Calculated properties

Compound & Symmetry & Method & Magnetic moment [μB per atom] \\
\hline
half-Heusler ScPtSb & F$\bar{4}$3m, #216 & HSE06+D3 & 0.00 \\
Ag3TeSe3Cl & R3m & r2SCAN+rVV10 & 0.00 \\
NbFe$_2$Ir$_5$ & I4/mmm, #139 & r²SCAN & 0.00 \\
Hg$_2$(CN)Cl & P4/nmm, #129 & r2SCAN+rVV10 & 0.00 \\
HfTi2Ta2Sb & P4/mmm & r²SCAN & 0.00 \\
In(SH)S & Pmn2$_1$, #31 & r²SCAN & 0.00 \\
vacancy-ordered double perovskite Cs$_2$PdBr$_6$ & - & rev-vdW-DF2 & 0.00 \\
Nb4NiGe & P4/mcc & r²SCAN & 0.00 \\
Zn$_3$GeP$_2$S$_2$ & Pmc2$_1$, #26 & HSE & 0.00 \\
Li7NTe2 & Fd-3m & HSE & 0.00 \\
CdIr$_2$Te$_4$ & Fd$\bar{3}$m, #227 & r2SCAN+rVV10 & 0.00 \\
RaGe2Br6 & R3 & r2SCAN+rVV10 & 0.00 \\
RbIn$_2$Ga$_2$P$_2$ & Immm, #71 & GGA-PBEsol & 0.00 \\
Ba2Pt & Fm-3m & r2SCAN+rVV10 & 0.00 \\
SrSi6N8 & Imm2 & r²SCAN & 0.00 \\
BiWAsO$_6$ & Pc, #7 & r²SCAN & 0.00 \\